Simulation summary

| Formula | Space group | System | Method | Remark | Result | measured |
|---|---|---|---|---|---|---|
| rhombohedral SrInB2O6 | R-3, no. 148 | Si substitutional on B, 1 in 8 | PBEsol | - | ΔE_sub -1.9 eV | - |
| cubic CoCuAl2 | Fm-3m, no. 225 | neutral Al antisite on the Co site, 32-atom cell, from the pure elements | PET-OMat-S (machine-learned potential) | - | energy of formation 1.8 eV | - |
| (100)-oriented orthorhombic Cd3Zn2S2Te3 surface | Imm2, no. 44 | 4.3 Å film | PBEsol | - | CBM depth below vacuum 3.8 eV | - |
| ScGeTaO6 | P42nm | (100) surface, 4.6 Å film | PBEsol | - | surface energy γ 1.0 J/m^2 | - |
| trigonal ZrTa4Nb3N8 | P3m1, no. 156 | S substitutional on N (site 6 of 8), 12.5% S | TPSS | - | average DOS within approximately ±0.4 eV of the Fermi level 0.349 states/eV per atom | - |
| trigonal MgPbSnSe3 | P3m1, no. 156 | - | HISS | - | theoretical smallest direct gap 0.832 eV | - |
| rhombohedral ordered Hf0.375Zr0.625N | R-3m, no. 166 | F substitutional on N (next to 3 Hf and 3 Zr), 1 in 16 | r2SCAN | - | ΔE_sub 0.8 eV | - |
| (001)-oriented monoclinic Na2Cu2ZrS4 surface | C2/m, no. 12 | 13.0 Å film | PBEsol | - | work function Φ 2.6 eV | - |
| (11-20)-oriented rhombohedral Sc2SbS surface | R3m, no. 160 | 7.4 Å film | mBEEF | - | average DOS within approximately ±0.2 eV of the Fermi level 0.326 states/eV per atom | - |
| (110)-oriented cubic TiPdNiSn surface | F-43m, no. 216 | 6.6 Å film | HSE06 | - | average DOS within approximately ±0.2 eV of the Fermi level 0.588 states/eV per atom | - |
| trigonal Mg4Pd2Ag3 | P-3m1, no. 164 | - | MACE-MPA-0 (machine-learned potential) | without LO-TO splitting | highest-frequency Γ mode without LO–TO splitting 246 1/cm | - |
| ScTe2 | Immm | - | HSE06 | doubtful: it includes the strain energy of another functional's geometry | ΔH_f -1.1 eV per atom | - |
| MnPdAl2 | P4/mmm | (110) surface, 4.0 Å film | PET-OMat-S (machine-learned potential) | - | surface energy γ 1.5 J/m^2 | - |
| (010)-oriented orthorhombic CuPtSb surface | Cmce, no. 64 | 12.0 Å film | HSE12s | - | average DOS within approximately ±0.2 eV of the Fermi level 0.432 states/eV per atom | - |
| Ba2La4Sb3O2 | I4/mmm | (101) surface, 14.5 Å film | HSE06 | - | theoretical band gap 0.0 eV | - |
| (10-10)-oriented hexagonal MoCo5 surface | P-62m, no. 189 | 11.3 Å film | r2SCAN | doubtful | average DOS within approximately ±0.2 eV of the Fermi level 1.053 states/eV per atom; spin polarization P close to the Fermi level -29.99 %; largest local magnetic moment (spin contribution) 1.906 μ_B | - |
| trigonal HgO | P3221, no. 154 | Cd substitutional on Hg, 1 in 12 | r²SCAN+D3(BJ) | - | theoretical largest gap near E_F 1.316 eV; theoretical energy gap between occupied and unoccupied states 1.316 eV | undoped HgO (Pnma): band gap 2.2 eV |
| tetragonal TaCo8 | I4/mmm, no. 139 | - | EAM (force field) | - | bulk modulus 187 GPa | - |
| (111)-oriented cubic Ti2Rh6B surface | Fm-3m, no. 225 | 13.5 Å film | r2SCAN | - | work function Φ 5.2 eV | - |
| (110)-oriented cubic Bi2Pd surface | Fm-3m, no. 225 | 7.2 Å film | r2SCAN | - | theoretical band gap 0.0 eV | bulk Bi2Pd (phase not stated): band gap 0 eV (a metal, no gap) |
| Ba2La4As3N2 | I4/mmm | - | r²SCAN+SOC | doubtful: it includes the strain energy of another functional's geometry | ΔH_f -1.5 eV per atom | - |
| (010)-oriented orthorhombic Rb2CuTaSe4 surface | Fddd, no. 70 | 10.4 Å film | optB88-vdW | doubtful: it includes the strain energy of another functional's geometry | surface energy γ 0.4 J/m^2 | - |
| (010)-oriented orthorhombic Al5PAsSb3 surface | Imm2, no. 44 | 8.4 Å film | LDA | - | CBM depth below vacuum 4.4 eV | - |
| (010)-oriented orthorhombic V4NiGa surface | Cmmm, no. 65 | 12.4 Å film | PBEsol | - | surface energy γ 3.5 J/m^2 | - |
| (010)-oriented monoclinic InGaAl2P2Sb2 surface | Cm, no. 8 | 4.1 Å film | r2SCAN | - | theoretical band gap 1.9 eV | - |
| hexagonal Y6AlSb2 | P-62m, no. 189 | neutral Y vacancy (11-fold site), 27-atom cell | PBEsol | - | average DOS within approximately ±0.4 eV of the Fermi level 1.279 states/eV per atom | - |
| V3Mo5N8 | P2/m | neutral V vacancy (site 1 of 2), 32-atom cell | r2SCAN | - | average DOS within approximately ±0.4 eV of the Fermi level 0.302 states/eV per atom; spin polarization P close to the Fermi level -3.69 %; net spin magnetic moment per cell 0.156 μ_B; largest local magnetic moment (spin contribution) 1.381 μ_B | - |
| Ca4GaP | P4/mmm | - | HSE06 | - | average DOS within approximately ±0.4 eV of the Fermi level 0.290 states/eV per atom | - |
| tetragonal Bi2O2Te | I4/mmm, no. 139 | Si substitutional on Te, 1 in 5 | HSE06 | - | theoretical largest gap near E_F 0.793 eV; theoretical energy gap between occupied and unoccupied states 0.793 eV | - |
| rhombohedral ScSiSe3 | R-3, no. 148 | two-dimensional (2D) nanosheet, 2 layers | r²SCAN+D3(BJ) | - | average nearest-neighbour interatomic distance 2.367 angstrom; vertical height h between the lowest and highest atoms 10.10 angstrom; mean interlayer spacing ⟨d⟩ 6.662 angstrom | - |
| cubic MgIrRhAl | F-43m, no. 216 | - | LDA | doubtful: it includes the strain energy of another functional's geometry | ΔH_f -0.8 eV per atom | - |
| orthorhombic BaIrO2 | Cmcm, no. 63 | - | PBEsol | - | average DOS within approximately ±0.4 eV of the Fermi level 0.329 states/eV per atom | - |